Calculated properties

When Bi2Lu2AsCl (space group P3m1) is calculated with vdW-DF-cx (remark: doubtful: it includes the strain energy of another functional's geometry), the formation enthalpy is -0.7 eV per atom.
When PbBeF4 (space group Pnma) is calculated with rev-vdW-DF2, the formation enthalpy is -2.9 eV per atom.
When BiKO2 (space group R-3m) is calculated with r²SCAN, the formation enthalpy is -1.4 eV per atom.
We ran PET-OMat-S (machine-learned potential) on Cu5Cl3Br2 (space group Immm) and found that its formation enthalpy is -0.3 eV per atom.
We ran MACE-MPA-0 (machine-learned potential) on Mn2AsCl (space group P4mm) (remark: doubtful: it includes the strain energy of another functional's geometry) and found that its formation enthalpy is -0.1 eV per atom.
We ran RPBE on CoRu (space group Pm-3m) (remark: doubtful: it includes the strain energy of another functional's geometry) and found that its formation enthalpy is 0.4 eV per atom.
When Ge2S3Se (space group P3m1) is calculated with rev-vdW-DF2, the formation enthalpy is -0.3 eV per atom.
We ran MACE-MPA-0 (machine-learned potential) on Zr3Hf4N7 (space group R-3m) and found that its formation enthalpy is -1.8 eV per atom.
When BaBi3 (space group Pm-3m) is calculated with rSCAN (remark: doubtful: it includes the strain energy of another functional's geometry), the formation enthalpy is -0.5 eV per atom.
We ran PET-OMat-S+D3(BJ) (machine-learned potential) on InGaTe2 (space group P3m1) and found that its formation enthalpy is -0.3 eV per atom.
We ran r²SCAN on Zn2Mg3O5 (space group R-3m) (remark: doubtful: it includes the strain energy of another functional's geometry) and found that its formation enthalpy is -2.4 eV per atom.
When CdHf (space group P4/nmm) is calculated with PBE, the formation enthalpy is -0.1 eV per atom.
We ran PBEsol on InCoNi2Sb (space group P3m1) and found that its formation enthalpy is -0.1 eV per atom.
We ran PBEsol on TiZrPb2O6 (space group Fm-3m) and found that its formation enthalpy is -2.4 eV per atom.
We ran PBEsol on CoRuSi4 (space group R-3m) and found that its formation enthalpy is -0.5 eV per atom.
We ran r²SCAN on WHfO5 (space group Pmn21) (remark: doubtful: it includes the strain energy of another functional's geometry) and found that its formation enthalpy is -2.8 eV per atom.
When CaPbF4 (space group R-3m) is calculated with PBEsol, the formation enthalpy is -3.1 eV per atom.
We ran WC on Ba2GeVS6 (space group P-3m1) (remark: doubtful: it includes the strain energy of another functional's geometry) and found that its formation enthalpy is -1.3 eV per atom.
We ran PBE on Sr3TeO6 (space group R-3) (remark: doubtful: it includes the strain energy of another functional's geometry) and found that its formation enthalpy is -2.2 eV per atom.
We ran PBE on MnFe2CoPd8 (space group Pmm2) and found that its formation enthalpy is -0.1 eV per atom.
We ran r²SCAN on HfZrPb2O6 (space group P4mm) (remark: doubtful: it includes the strain energy of another functional's geometry) and found that its formation enthalpy is -2.8 eV per atom.
When MoTaC2 (space group Imm2) is calculated with PBE (remark: doubtful: it includes the strain energy of another functional's geometry), the formation enthalpy is -0.2 eV per atom.
When CuCo (space group C2/m) is calculated with LDA (remark: doubtful: it includes the strain energy of another functional's geometry), the formation enthalpy is 0.1 eV per atom.
When ZrHfCa2O6 (space group Fm-3m) is calculated with SevenNet-l3i5 (machine-learned potential), the formation enthalpy is -3.2 eV per atom.